DFT results

the reaction Ru(cymene)(chd)* + O* → Ru(chd)* + cyclo[C(CH(CH3)2)CHCHC(CH3)(O)CHCH]* on Ru(10-15) precovered with 5.9 O per nm², 1.69 nm² cell, chd: 1,3-cyclohexadiene, cymene: p-cymene / rev-vdW-DF2 (remark: this method missed its lab check on clean surfaces' barriers; the layer rearranges into a higher form than its reference, and a lower one may exist; the search may have missed a lower arrangement of the layer; an earlier saddle may be higher; the clean surface's cell may differ in width) / ETS(covered) − ETS(clean), both relative to the gas phase: 2.41 eV